DFT results

HSE03 gives PdNi₂P [Cmcm] a density of states within about 0.2 eV of the Fermi level of 0.335 states/eV per atom.

LDA gives a slab cut parallel to the (101̄0) plane of CaMgAu₂ (ca. 9 Å thick, in the ordered crystal's own setting, outermost Au sites occupied by Pd) (remark: doubtful) a density of states within about 0.2 eV of the Fermi level of 0.386 states/eV per atom.

HSE06 gives a (112̄0)-oriented surface of Fe₂PtNi [R3̄m] (7.8-Å-thick slab) a density of states within about 0.2 eV of the Fermi level of 0.265 states/eV per atom, a spin polarisation near the Fermi level of 18.88 % and a largest spin moment on one atom of 3.354 μB.

N12 gives a (101̄0)-oriented surface of SrMgAg₂In₂ [P3̄m1] (12.3-Å-thick slab) a density of states within about 0.2 eV of the Fermi level of 0.575 states/eV per atom.

HSE06 gives a (110)-oriented surface of RhInBi [F4̄3m] (11.4-Å-thick slab) (remark: doubtful) a density of states within about 0.2 eV of the Fermi level of 0.393 states/eV per atom.

r2SCAN predicts that a (100)-oriented surface of PtNi₆Zn₂ [C2/m] (11.3-Å-thick slab) has a density of states within about 0.2 eV of the Fermi level of 0.803 states/eV per atom, a spin polarisation near the Fermi level of -50.66 % and a largest spin moment on one atom of 0.961 μB.

rMS-RPBEl gives monoclinic VTe₂ [C2/m] a density of states within about 0.2 eV of the Fermi level of 0.523 states/eV per atom, a spin polarisation near the Fermi level of 50.91 % and a largest spin moment on one atom of 1.821 μB.

rVV10 gives SrMgLaIn [P4mm] a density of states within about 0.2 eV of the Fermi level of 0.830 states/eV per atom and a mean Fermi velocity of 2.949 10⁵ m/s.

optB88-vdW gives a (101̄0)-oriented surface of MnIr₃Al₂ [P3̄m1] (7.3-Å-thick slab) a density of states within about 0.2 eV of the Fermi level of 0.700 states/eV per atom, a spin polarisation near the Fermi level of 12.47 % and a largest spin moment on one atom of 3.203 μB.

PBEsol gives a (010)-oriented surface of Ca₃Zn [Pnma] (5.0-Å-thick slab) a density of states within about 0.2 eV of the Fermi level of 1.022 states/eV per atom.

r2SCAN predicts that Ca₂Pt₂In [C2/c] has a density of states within about 0.2 eV of the Fermi level of 0.345 states/eV per atom.

WC predicts that a (110)-oriented surface of MnAu₂Zn [Fm3̄m] (4.4-Å-thick slab) has a density of states within about 0.2 eV of the Fermi level of 0.508 states/eV per atom and a largest spin moment on one atom of 4.156 μB.

r2SCAN predicts that a (100)-oriented surface of La₂Pd₂Ge [P4/mbm] (11.3-Å-thick slab) (remark: doubtful) has a density of states within about 0.2 eV of the Fermi level of 0.512 states/eV per atom.

N12 gives a (101)-oriented surface of Ru₄RhAl₅ [P4/m] (10.8-Å-thick slab) a density of states within about 0.2 eV of the Fermi level of 0.835 states/eV per atom.

HISS+SOC gives a (010) film of Ca2PdAu (about 9 Å thick (on the ordered crystal's own axes), with Zn for the outermost Au) a density of states within about 0.2 eV of the Fermi level of 0.388 states/eV per atom.

r2SCAN gives a (100) film of PdAu4Ag3 (about 10 Å thick ({110} on the underlying tetragonal axes), with Li for the outermost Ag) a density of states within about 0.2 eV of the Fermi level of 0.254 states/eV per atom.

LDA gives a (100)-oriented surface of Ti₅Te [Cmmm] (8.1-Å-thick slab) a density of states within about 0.2 eV of the Fermi level of 1.631 states/eV per atom.

LDA gives a (001)-oriented surface of Hf₂CoAu [P2₁/m] (12.2-Å-thick slab) a density of states within about 0.2 eV of the Fermi level of 0.606 states/eV per atom.

PBEsol predicts that Y5IrZn4 [P4/mmm] has a density of states within about 0.2 eV of the Fermi level of 0.805 states/eV per atom, a shear modulus (Hill average) of 38.03 GPa, a Young's modulus (Hill average) of 97.95 GPa, an elastic constant C11 of 118.7 GPa, an elastic constant C12 of 59.60 GPa and an elastic constant C13 of 59.52 GPa.

HSE06+D3(BJ) predicts that an isolated sheet of CuBi [Pmma] (2 ML) (remark: doubtful) has a density of states within about 0.2 eV of the Fermi level of 0.215 states/eV per atom.

HSE12s gives a (110)-oriented surface of MgLa₂Al [Fm3̄m] (13.5-Å-thick slab) a density of states within about 0.2 eV of the Fermi level of 0.813 states/eV per atom.

r2SCAN predicts that Hg2NbF6 [P-31m] has a density of states within about 0.2 eV of the Fermi level of 0.067 states/eV per atom.

PBEsol gives a (001)-oriented surface of Nb₂VAu₂ [I4/mmm] (22.8-Å-thick slab) a density of states within about 0.2 eV of the Fermi level of 0.828 states/eV per atom.

r2SCAN predicts that a (001)-oriented surface of MgIr₂O₆ [P4₂/mnm] (9.3-Å-thick slab) has a density of states within about 0.2 eV of the Fermi level of 0.667 states/eV per atom.

LDA gives a (100)-oriented surface of Au₃InSb₂ [I4/mmm] (7.9-Å-thick slab) (remark: doubtful) a density of states within about 0.2 eV of the Fermi level of 0.595 states/eV per atom.

HISS predicts that the (010) surface of MgSc5N6 [C2/m] (14.2 Å film) has a density of states within about 0.2 eV of the Fermi level of 0.157 states/eV per atom.

PBEsol gives the (110) surface of La2FeGe4 [Amm2] (7.6 Å film) (remark: doubtful) a density of states within about 0.2 eV of the Fermi level of 0.685 states/eV per atom, a spin polarisation near the Fermi level of -10.87 % and a largest spin moment on one atom of 1.994 μB.

r2SCAN predicts that a (110)-oriented surface of Pd₄NiAl₅ [P4/mmm] (6.3-Å-thick slab) has a density of states within about 0.2 eV of the Fermi level of 0.400 states/eV per atom.

HSE06 gives a (100)-oriented surface of FeCoPt₂ [I4/mmm] (5.7-Å-thick slab) a density of states within about 0.2 eV of the Fermi level of 0.419 states/eV per atom, a spin polarisation near the Fermi level of -33.54 % and a largest spin moment on one atom of 3.661 μB.

HSE06 predicts that a (101)-oriented surface of SrY₄In₅ [P4/mmm] (11.1-Å-thick slab) (remark: doubtful) has a density of states within about 0.2 eV of the Fermi level of 0.602 states/eV per atom.

r2SCAN predicts that a (101)-oriented surface of NiAlNO [P4/nmm] (6.3-Å-thick slab) has a density of states within about 0.2 eV of the Fermi level of 0.269 states/eV per atom.

PBEsol gives CoAu₂CuSn₄ [P3m1] a density of states within about 0.2 eV of the Fermi level of 0.436 states/eV per atom, a shear modulus (Hill average) of 36.15 GPa, a Young's modulus (Hill average) of 97.21 GPa, an elastic constant C11 of 137.1 GPa, an elastic constant C12 of 90.96 GPa and an elastic constant C13 of 80.00 GPa.